Calculated properties

a mean-field microkinetic model on rev-vdW-DF2 (worse than guessing on published processes) predicts that ABC-type thermal ALD of Ru on Ru(0001) (A = Ru(1,3-butadiene)(PhEt), B = O3, C = H2) (doses: 10 Pa for 2 s then 100 Pa for 10 s then 100 Pa for 10 s, with 5 s purges, PhEt: ethylbenzene) (remark: this model missed its lab check; the precursor already loosens a ligand as it lands; the model has no sink for the precursor's carbon, so any that stays limits growth; no growth of Ru, with solid RuO2 favoured; that may be false, as this functional puts deposition too far uphill) has a net areal density of Ru atoms added per cycle at 100 °C of 0.00 atoms/nm².